Computed values

| formula | symmetry | case | theory | remark | result |
|---|---|---|---|---|---|
| alpha-aluminium trifluoride | R3̄c, No. 167 | point defect Cᵢ | r2SCAN | - | nearest-neighbor C-F distance (charge state +2) 1.35 angstrom; nearest-neighbor C-F distance (charge state +1) 1.23 angstrom; nearest-neighbor C-F distance (charge state 0) 1.31 angstrom; nearest-neighbor C-F distance (charge state -1) 1.42 angstrom; nearest-neighbor C-F distance (charge state -2) 1.70 angstrom |
| rutile magnesium difluoride | P4₂/mnm, No. 136 | point defect C_F | HSE06 | this charge state isn't settled | nearest-neighbor C-F distance (charge state +5) 1.28 angstrom; distance of the C atom from the lattice site, charge +5 1.97 angstrom; nearest-neighbor C-F distance (charge state +3) 1.29 angstrom; distance of the C atom from the lattice site, charge +3 1.44 angstrom; nearest-neighbor C-F distance (charge state +2) 1.43 angstrom; distance of the C atom from the lattice site, charge +2 1.63 angstrom |
| α-calcium difluoride | - | point defect C_Ca | HSE06 | this charge state isn't settled | nearest-neighbor C-F distance (charge state -2) 1.32 angstrom; distance of the C atom from the lattice site, charge -2 1.84 angstrom; nearest-neighbor C-F distance (charge state -3) 1.79 angstrom; distance of the C atom from the lattice site, charge -3 2.18 angstrom |